compound  method  remark  result
Fm-3m Ag(111) on R-3m Ba3V2O8(0001)  r2SCAN+rVV10  this method failed a lab check: work of separation  ideal work of separation 0.440 J/m2
R-3 CrCl3(0001) on P63/mmc WSe2(0001)  r2SCAN+rVV10  -  ideal work of separation 0.304 J/m2; shortest film–substrate distance 3.77 Å; dipole-induced potential shift at the interface -0.0386 eV
cubic ZrN(100)/rhombohedral MgPSe3(0001) interface  r2SCAN+rVV10  this method failed a lab check: work of separation  ideal work of separation 1.28 J/m2
Pnma GeSe(100) on Pna21 BeSiN2(120)  r2SCAN+rVV10  -  ideal work of separation 1.15 J/m2; shortest film–substrate distance 2.00 Å; dipole-induced potential shift at the interface -0.116 eV